DFT results

According to r2SCAN meta-GGA, a Zn atom (neighbours O at 1.88, 1.88 and 1.89 Å; nearest metal Zn at 3.07 Å; 2.21 Å from the defect) at an O vacancy (charge +2; the missing O was bonded to 2 In and 2 Zn; nearest metals Zn at 2.2 Å, In at 2.3 Å, In at 2.4 Å, Zn at 2.5 Å and Zn at 3.4 Å) in amorphous InGaZnO4 (a-InGaZnO4) (remark: such values missed their lab check; a learned potential made the glass) has a quadrupole coupling C_Q of ⁶⁷Zn of 58.4 MHz and a field-gradient asymmetry η of 0.18.